DFT results

rev-vdW-DF2 run on I adatom on Si-terminated IrSi(011) (b < a < c setting) with 8.9 I nm⁻² preadsorbed, periodic surface cell of 1.57 square nanometres (remark: the layer rearranges into a higher form than its reference, and a lower one may exist) finished: minimum bond length from adsorbed-species iodine to surface iridium = 2.67 angstrom